Simulation summary

crystal & space group & system & method & result \\
\hline
InAl$_2$P$_3$ & P3m1, no. 156 & - & DFT-PBEsol & G$_{VRH}$ 40.38 GPa; Hill-averaged Young's modulus 103.6 GPa; C11 140.8 GPa; C12 52.27 GPa; C13 43.93 GPa \\
TaNbC$_2$ & P-6, no. 174 & - & PET-OMAD-S (machine-learned potential) & G$_{VRH}$ 121.2 GPa; Hill-averaged Young's modulus 315.8 GPa; C11 397.5 GPa; C12 216.0 GPa; C13 148.0 GPa; C33 590.1 GPa \\
rock-salt LaN & Fm-3m & - & SevenNet-l3i5 (machine-learned potential) & G$_{VRH}$ 46.07 GPa; Hill-averaged Young's modulus 123.3 GPa; C11 162.4 GPa; C12 109.1 GPa; C44 66.43 GPa; Poisson's ratio from the Hill-averaged bulk and shear moduli 0.338 \\
GaAl$_2$P$_2$Sb & Imm2, no. 44 & at the lattice parameters of GaAl$_2$P$_2$As & DFT-PBEsol & G$_{VRH}$ 38.61 GPa; Hill-averaged Young's modulus 102.8 GPa \\
PtCo2Ge6 & Immm & - & PET-OMat-S (machine-learned potential) & G$_{VRH}$ 27.99 GPa; Hill-averaged Young's modulus 77.84 GPa \\
In$_3$Ga$_2$N$_5$ & C2/m, no. 12 & - & PET-MAD-S 1.6 (machine-learned potential) & G$_{VRH}$ 99.38 GPa; Hill-averaged Young's modulus 256.8 GPa; Poisson's ratio from the Hill-averaged bulk and shear moduli 0.292; polycrystalline longitudinal elastic wave velocity v$_l$ 6.462 km/s; transverse acoustic velocity v$_T$ in polycrystalline form 3.503 km/s; Debye temperature from elastic constants 517.7 K \\
AlTaC$_2$ & P4/mmm, no. 123 & - & MACE-MPA-0 (machine-learned potential) & G$_{VRH}$ 118.0 GPa; Hill-averaged Young's modulus 300.4 GPa; C11 409.5 GPa; C12 129.6 GPa; C13 127.5 GPa; C33 400.3 GPa \\
MgZnGe$_4$O$_{10}$ & Amm2, no. 38 & - & SevenNet-0 (machine-learned potential) & G$_{VRH}$ 63.97 GPa; Hill-averaged Young's modulus 170.1 GPa; Poisson's ratio from the Hill-averaged bulk and shear moduli 0.329; polycrystalline longitudinal elastic wave velocity v$_l$ 7.049 km/s; transverse acoustic velocity v$_T$ in polycrystalline form 3.556 km/s; Debye temperature from elastic constants 532.4 K \\
Al3Ti2 & R-3m & - & DFT-PBE & G$_{VRH}$ 53.72 GPa; Hill-averaged Young's modulus 135.5 GPa; C11 154.8 GPa; C12 59.18 GPa; C13 52.85 GPa; C33 219.8 GPa \\
NaLiS$_2$ & P3m1, no. 156 & - & MACE-MPA-0+D3(BJ) (machine-learned potential) & G$_{VRH}$ 13.05 GPa; Hill-averaged Young's modulus 34.62 GPa; highest Γ-point phonon frequency of the simulation cell 469.8 cm-1; energy difference ΔE with respect to the P63/mmc ordered configuration 27.36 meV/atom; Poisson's ratio from the Hill-averaged bulk and shear moduli 0.327; polycrystalline longitudinal elastic wave velocity v$_l$ 4.897 km/s \\
RuNi3Si8 & Cmmm & - & MACE-MPA-0 (machine-learned potential) & G$_{VRH}$ 36.36 GPa; Hill-averaged Young's modulus 101.4 GPa; Poisson's ratio from the Hill-averaged bulk and shear moduli 0.394; polycrystalline longitudinal elastic wave velocity v$_l$ 6.457 km/s; transverse acoustic velocity v$_T$ in polycrystalline form 2.697 km/s; Debye temperature from elastic constants 377.9 K \\
CoPt3Ni2 & P2/m & - & EAM (force field) & G$_{VRH}$ 59.50 GPa; Hill-averaged Young's modulus 163.8 GPa; Poisson's ratio from the Hill-averaged bulk and shear moduli 0.376; polycrystalline longitudinal elastic wave velocity v$_l$ 4.249 km/s; transverse acoustic velocity v$_T$ in polycrystalline form 1.893 km/s; Debye temperature from elastic constants 272.6 K \\